B2 TiCo by DFT (PBE) (remark: doubtful) => DOS within ~0.4 eV of E_F 1.308 states/eV per atom, Drude plasma energy ħω_p averaged over directions 5.817 eV, directionally averaged resistivity–mean free path product 5.241 10⁻¹⁶ Ω m²
Nb4CN3 (No. 42) by DFT (PBE) => DOS within ~0.4 eV of E_F 0.349 states/eV per atom
titanium palladium silicide (TiPdSi2) (No. 11), Sn dopant on a Si site (Sn(Si)) (9-fold site), Sn doping level: 12.5% by DFT (PBE) => DOS within ~0.4 eV of E_F 0.530 states/eV per atom
D023 zirconium trialuminide, neutral antisite Zr on the Al sublattice (Zr(Al)) (site 2 of 3), 32-atom supercell by DFT (PBEsol) => DOS within ~0.4 eV of E_F 0.319 states/eV per atom
ordered Zr0.2Ti0.8N (No. 12) by r2SCAN meta-GGA => DOS within ~0.4 eV of E_F 0.407 states/eV per atom
Au-Cu-Sn compound AuCu5Sn6 (No. 164), In dopant on a Sn site (In(Sn)) (site 3 of 3), In doping level: 5.56% by DFT (PBE) => DOS within ~0.4 eV of E_F 0.345 states/eV per atom
europium hexaboride (No. 221) by DFT (PBEsol) => DOS within ~0.4 eV of E_F 1.004 states/eV per atom, DOS spin polarization near E_F 95.21 %, maximum atom-resolved spin moment 6.480 μB
Mg-Cu-Au-Sn compound Mg2CuAuSn2 (No. 115) by LAK => DOS within ~0.4 eV of E_F 0.321 states/eV per atom
TiSe2, Sc substituting for Ti in a sheet, 25% Sc by DFT-LDA => DOS within ~0.4 eV of E_F 0.369 states/eV per atom
Cu-Sn compound Cu3Sn (No. 194), Co dopant on a Cu site (Co(Cu)), Co doping level: 8.33% by DFT-LDA => DOS within ~0.4 eV of E_F 0.427 states/eV per atom, DOS spin polarization near E_F -8.56 %
Ga2Al2N3P (No. 156) by DFT (PBE) => DOS within ~0.4 eV of E_F 0.070 states/eV per atom
Mg2Y Laves phase, neutral antisite Y on the Mg sublattice (Y(Mg)) (site 1 of 2), 36-atom supercell by r2SCAN meta-GGA => DOS within ~0.4 eV of E_F 0.981 states/eV per atom
hafnium(IV) telluride (No. 164), neutral missing Hf atom (v(Hf)), 27-atom supercell by r2SCAN meta-GGA => DOS within ~0.4 eV of E_F 0.333 states/eV per atom
Hf-Nb-Ga compound HfNbGa4 (No. 47), Ta dopant on a Nb site (Ta(Nb)), substitution level 1/6 by DFT (PBE) => DOS within ~0.4 eV of E_F 0.463 states/eV per atom
zirconium tantalum carbide (Zr3Ta2C5) (No. 166), N dopant on a C site (N(C)) (site 3 of 3), N doping level: 20% by WC => DOS within ~0.4 eV of E_F 0.274 states/eV per atom
Si2GeC (No. 156) by GFN1-xTB (tight binding) => DOS within ~0.4 eV of E_F 0.082 states/eV per atom
platinum telluride (PtTe) (No. 166), In dopant on a Pt site (In(Pt)), substitution level 1/14 by DFT (PBE) => DOS within ~0.4 eV of E_F 0.462 states/eV per atom
ordered NbW0.5Mo0.5Se4 (No. 25), neutral missing Se atom (v(Se)) (next to 2 Mo and 1 Nb), 24-atom supercell by r2SCAN+D3(BJ) (remark: doubtful: the cells may differ in a second way, such as a distortion that only some of them made, so their differences needn't come from the stated change) => DOS within ~0.4 eV of E_F 0.382 states/eV per atom
Cd2SbAuTe5 (P3m1), neutral Te-on-Au antisite, 36-atom cell by PBE+D3(BJ) => DOS within ~0.4 eV of E_F 0.415 states/eV per atom
ScTaNb2Re2 (Imm2) by r2SCAN meta-GGA => DOS within ~0.4 eV of E_F 0.479 states/eV per atom, ScNb3Re2–ScTa3Re2 mixing energy (Cm endmembers as reference) 17.07 meV atom⁻¹
PbSnSe2Te (No. 160), Br dopant on a Te site (Br(Te)), substitution level 1/7 by r2SCAN+rVV10 => DOS within ~0.4 eV of E_F 0.417 states/eV per atom
Ni-Cu compound NiCu (No. 221) by DFT (PBE) => DOS within ~0.4 eV of E_F 1.039 states/eV per atom, DOS spin polarization near E_F -28.35 %, maximum atom-resolved spin moment 0.202 μB
A15 Nb3Au by r2SCAN meta-GGA => DOS within ~0.4 eV of E_F 1.137 states/eV per atom
cobalt nickel sulfide (CoNi2S4) (No. 141) by r2SCAN+rVV10 => DOS within ~0.4 eV of E_F 0.506 states/eV per atom
Y2PtZn (P4/mmm), Ga substituting for Zn, 10% Ga by DFT (PBE) => DOS within ~0.4 eV of E_F 0.612 states/eV per atom
L12 scandium trialuminide, Ti dopant on a Sc site (Ti(Sc)), Ti doping level: 25% by DFT (PBEsol) => DOS within ~0.4 eV of E_F 0.331 states/eV per atom
HfTaCN (No. 1) by DFT (PBEsol) => DOS within ~0.4 eV of E_F 0.255 states/eV per atom
calcium beryllium germanide (CaBe2Ge2) (No. 129), neutral missing Be atom (v(Be)) (4-fold site), 30-atom supercell by DFT-LDA => DOS within ~0.4 eV of E_F 0.211 states/eV per atom
titanium (No. 191), neutral Ti vacancy (v(Ti)) (14-fold site), 36-atom supercell by r2SCAN meta-GGA => DOS within ~0.4 eV of E_F 1.101 states/eV per atom
rhodium selenide (Rh3Se8) (No. 148) by DFT (PBE) => DOS within ~0.4 eV of E_F 0.298 states/eV per atom
cobalt nickel silicide (CoNiSi) (No. 216), neutral missing Ni atom (v(Ni)), 24-atom supercell by DFT (PBE) => DOS within ~0.4 eV of E_F 1.068 states/eV per atom, DOS spin polarization near E_F -19.71 %, net spin magnetic moment per cell 3.002 μB, maximum atom-resolved spin moment 0.858 μB
titanium ruthenium niobium oxide (TiRuNb2O8) (No. 21) by DFT (PBE) (remark: doubtful) => DOS within ~0.4 eV of E_F 0.128 states/eV per atom